Calculations on a nanosheet of Nb1 Se2 with r2SCAN yield a density of states within about 0.2 eV of the Fermi energy of 0.670 states/eV per atom.